Computed values

Au3Ca2Ga4In (P-4m2), indium-site zinc, substitution level 1/4
functional: r²SCAN+SOC
remark: doubtful: it includes the strain energy of another functional's geometry
substitution energy: 0.03 eV

CHfN2Nb3 (C2), carbon-site boron, substitution level 1/5
functional: r²SCAN+SOC
remark: doubtful: it includes the strain energy of another functional's geometry
substitution energy: 0.61 eV

MgS2Se2Zn3 (P3m1), zinc-site aluminum (site 4 of 6), substitution level 1/18
functional: MACE-MPA-0 (machine-learned potential)
substitution energy: -0.14 eV

Hf3O8Sn (P2), oxygen-site sulfur (site 1 of 4), substitution level 1/16
functional: HSE06 hybrid DFT
remark: doubtful
substitution energy: 4.91 eV

CaIn5Pd (P4/mmm), indium-site magnesium (11-fold site), substitution level 1/20
functional: PET-OMat-S (machine-learned potential)
substitution energy: -0.18 eV

Ca3MgO4 (Pmmm), magnesium-site lithium, substitution level 1/4
functional: DFT (PBEsol)
substitution energy: 3.05 eV

C8Si7W (Pm), carbon-site nitrogen (site 2 of 8), substitution level 1/16
functional: MACE-MPA-0 (machine-learned potential)
substitution energy: -0.96 eV

C6CrTi3V2 (C2/m), titanium-site scandium (site 1 of 2), substitution level 1/6
functional: HSE06 hybrid DFT
remark: doubtful
substitution energy: -0.90 eV

fluorite-type nickel disilicide, silicon-site silver, substitution level 1/16
functional: PET-OMat-S (machine-learned potential)
substitution energy: 0.68 eV

Al2As5B2In (Cm), aluminum-site lead (site 2 of 2), substitution level 1/6
functional: SevenNet-0 (machine-learned potential)
substitution energy: 2.00 eV

Sc6Se8Zr (I4/mmm), selenium-site tellurium (6-fold site), substitution level 1/16
functional: DFT-LDA
substitution energy: 1.45 eV

As4Ge2Sn (P-42m), germanium-site indium, substitution level 1/8
functional: r²SCAN+rVV10
remark: doubtful
substitution energy: -0.02 eV

Ge2SiSn (Pmc2_1), tin-site lead (site 1 of 2), substitution level 1/8
functional: DFT (PBEsol)
substitution energy: 0.62 eV

SrWO4 (strontium tungstate) (C2/c), tungsten-site rhenium, substitution level 1/4
functional: HSE06 hybrid DFT
substitution energy: 3.10 eV

CaSnO3 (calcium stannate) (R-3), calcium-site potassium, substitution level 1/6
functional: DFT (PBEsol)
substitution energy: 5.32 eV

rock-salt hafnium nitride, hafnium-site gallium, substitution level 1/16
functional: r2SCAN meta-GGA
substitution energy: 4.46 eV

huanzalaite (magnesium tungstate), magnesium-site gold, substitution level 1/4
functional: AM05
remark: doubtful: it includes the strain energy of another functional's geometry
substitution energy: 7.62 eV

pyrite-type platinum diphosphide, phosphorus-site arsenic, substitution level 1/32
functional: rSCAN
remark: doubtful: it includes the strain energy of another functional's geometry
substitution energy: 0.45 eV

InSbSe5Sn2 (P2_1), tin-site thallium (2-fold site), substitution level 1/8
functional: HSE06 hybrid DFT
remark: doubtful: it includes the strain energy of another functional's geometry
substitution energy: 0.24 eV

Al3PSb2 (P3m1), phosphorus-site germanium (site 2 of 2), substitution level 1/8
functional: DFT-LDA
remark: doubtful: it includes the strain energy of another functional's geometry
substitution energy: 1.26 eV

IrTa (I4_1/amd), tantalum-site titanium, substitution level 1/18
functional: r2SCAN meta-GGA
substitution energy: -0.60 eV

La2O3 (lanthanum oxide) (R-3), lanthanum-site strontium (site 2 of 3), substitution level 1/12
functional: r2SCAN meta-GGA
substitution energy: 4.06 eV

Ti2FePt (P4/mmm), Sc substituting for Ti, 1 in 16
functional: HSE06 hybrid DFT
remark: doubtful: it includes the strain energy of another functional's geometry
substitution energy: -0.03 eV

Bi2Hf3P2Ti (P3m1), bismuth-site germanium (next to 6 Hf), substitution level 1/8
functional: r²SCAN+SOC
remark: doubtful: it includes the strain energy of another functional's geometry
substitution energy: -0.28 eV

Ni3In (P63/mmc), Bi substituting for Ni, 1 in 18
functional: DFT (PBEsol)
substitution energy: 1.34 eV

Mg2SiO4 (magnesium orthosilicate) (P-3m1), silicon-site palladium, substitution level 1/6
functional: r2SCAN meta-GGA
substitution energy: 9.77 eV

α-nickel molybdate (C2/m), nickel-site tantalum (site 1 of 2), substitution level 1/4
functional: DFT (PBEsol)
remark: doubtful
substitution energy: -4.03 eV

SC16 gallium arsenide (Pa-3), gallium-site iridium, substitution level 1/16
functional: DFT (PBEsol)
substitution energy: 1.22 eV

BaCuIrNi (R3m), iridium-site silver, substitution level 1/8
functional: MS-PBEl
remark: doubtful: it includes the strain energy of another functional's geometry
substitution energy: 0.12 eV

V3Co (Pm-3n), Ru substituting for V, 1 in 24
functional: r²SCAN+SOC
substitution energy: -0.07 eV

Sn2Ta5V (P-4m2), vanadium-site niobium, substitution level 1/4
functional: TM
remark: doubtful: it includes the strain energy of another functional's geometry
substitution energy: -0.34 eV

C2GeNb4Sb (P-6m2), germanium-site gallium, substitution level 1/4
functional: DFT (PBEsol)
substitution energy: 0.15 eV